{"formula": "CrV3O6", "sg": "P1", "xc": "r2SCAN+U", "remark": "the magnetic order is undecided", "largest atomic moment [μB]": 2.38, "magnetisation [T]": 0.00}
{"formula": "YSc2Ge", "sg": "Pnma", "xc": "r²SCAN", "volume [Å³ per atom]": 24.1}
{"formula": "Ni9Ge (nickel germanide)", "sg": "No. 83", "xc": "r²SCAN", "largest atomic moment [μB]": 0.73, "magnetisation [T]": 0.55, "size of the spin polarisation at Fermi level [%]": 67, "lead of parallel spins over the best other order [meV per magnetic atom]": 35}
{"formula": "Co2MnO6H", "sg": "No. 31", "xc": "HSE06", "computed least direct gap [eV]": 1.44}
{"formula": "TaV2Al intermetallic", "sg": "No. 123", "xc": "r²SCAN", "magnetic moment [μB per atom]": 0.00}
{"formula": "GaAl3O6 (gallium aluminum oxide)", "sg": "No. 148", "xc": "r²SCAN", "formation energy [eV per atom]": -2.99}
{"formula": "Ir2Au3 intermetallic", "sg": "No. 166", "xc": "r²SCAN", "formation energy [eV per atom]": 0.16}
{"formula": "Cr2Si (chromium silicide)", "sg": "No. 157", "xc": "r²SCAN", "computed band gap [eV]": 0.00}